First-principles data

Q: What does r2SCAN+rVV10 give for the reaction Ru(EtCp)(dmpd) → C14H19Ru* + H* (by C-H scission; Ru(EtCp)(dmpd) = (2,4-dimethylpentadienyl)(ethylcyclopentadienyl)ruthenium) at a full inhibitor layer of 3-hexyne (bound by hexyne → C6H9* + ½ H2; 3.2 per nm²) on clean Ru(0001) (A = 1.57 nm² per cell)?
A: The TS bond length of the reacting C–H pair is 1.77 angstrom, the TS bond length of the reacting H–Ru pair is 1.77 angstrom and the TS bond length of the reacting C–Ru pair is 2.48 angstrom.